When Al(C2H5)3 adsorbed on (110)-oriented CoAl with Al/Co termination after predeposition of 17.6 Co atoms/nm² (in-plane cell area 0.91 nm²) is calculated with optB88-vdW//rev-vdW-DF2 (remark: the same calculation in rev-vdW-DF2 missed its lab check on clean surfaces; an adsorbed state may be short-lived; it may split as it lands), the adsorption energy (negative if bound) is -2.01 eV.

When an H atom (of a hydroxyl; nearest O at 0.982 and 1.96 Å; its O has Ga at 1.89 Å (which has 4 O), Ga at 1.92 Å (4 O)) at interstitial H (charge +1; as a hydroxyl; nearest metals Ga at 2.4 Å, Ga at 2.5 Å, Ga at 2.6 Å, Zn at 2.9 Å and Zn at 3.1 Å) in amorphous gallium zinc oxide with an atomic Ga:Zn ratio of 1:1 is calculated with LAK on r2SCAN geometries (remark: such values missed their lab check, which had only other elements; a learned potential made the glass; includes a lasting rearrangement of the glass), the quadrupole coupling C_Q of ²H is 0.241 MHz and the field-gradient asymmetry η is 0.09.

We ran BEEF-vdW on rescaled rev-vdW-DF2 geometries on a substitutional Ag impurity at a lattice site 4.6 Å beneath the (100) surface of Mo (remark: the same calculation in rev-vdW-DF2 missed its lab check on pure metals) and found that its substitution energy (Ag taken from solid Ag, Mo returned to solid Mo) is 2.17 eV.

We ran PBEsol ΔSCF on HSE06 geometries on a Hf atom (bonded to 6 O at 1.95 to 2.40 Å and 1 F at 2.43 Å; bonded to the added F; 2.2 Å into the amorphous HfO2 from the interface) at a Ge dangling bond (backed by three Ge) with added F (charge 0; at the interface) in a stack of HfO2/Ge(001) stack (remark: atoms' shifts narrowly missed their lab check; one small model of the interface; the frozen core made Hf's shifts 21% too large in test molecules) and found that its core-level Hf 4f binding-energy shift (relative to the same atom without the defect) is 0.16 eV, its initial-state part of the Hf 4f shift (relative to the same atom without the defect) is 0.14 eV and its final-state (screening) part of the Hf 4f shift (relative to the same atom without the defect) is 0.02 eV.

We ran optB88-vdW//rev-vdW-DF2 on Ni(CH2CHCH2)2 adsorbed on Ni/Si-terminated NiSi(111) precovered with 7.8 Ni per nm² (1.16 nm² cell) (remark: the same calculation in rev-vdW-DF2 missed its lab check on clean surfaces; an adsorbed state may be short-lived; it binds differently on the clean surface) and found that its change in adsorption energy from the clean surface (positive if weaker) is -0.59 eV.

When the reaction SiH3CH3* → SiH2CH3* + H* on Si-terminated IrSi(011) (axes b < a < c) precovered with 5.1 F per nm² (1.57 nm² cell) is calculated with harmonic transition-state theory on RPBE//rev-vdW-DF2 (remark: any barrier to entering the layer is left out), the log10 of the reaction probability per collision from the gas (300 °C, if the layer doesn't block it) is -6.2.

When a Hf atom (bonded to 6 O at 2.07 to 2.37 Å; 2.5 Å from the defect's centre; 3.5 Å into the amorphous HfO2 from the interface) at an O vacancy (charge -2; spin moment 2 μB; 5.1 Å into the amorphous HfO2 from the interface) in a stack of amorphous HfO2 on amorphous Al2O3 is calculated with PBEsol ΔSCF on HSE06 geometries (remark: atoms' shifts narrowly missed their lab check; one small model of the interface; includes a wider rearrangement of the stack; the frozen core made Hf's shifts 21% too large in test molecules), the initial-state part of the Hf 4f shift (relative to the mean line inside the amorphous HfO2 without the defect) is -0.66 eV and the final-state (screening) part of the Hf 4f shift (relative to the mean line inside the amorphous HfO2 without the defect) is -0.80 eV.

We ran r2SCAN+rVV10 on AsH3 adsorbed on bare GaN(10-10) (coverage 1.01 per nm², intact) and found that its shortest bond from adsorbate As to surface Ga is 2.60 Å and its largest change in As-H bond length on adsorption is -0.020 Å.